Simulation summary

We ran PET-OMAD-S (machine-learned potential) on Ag substituting for Sn in PbSnSTe (R3m) (1 in 7) and found that its substitution energy is 0.76 eV.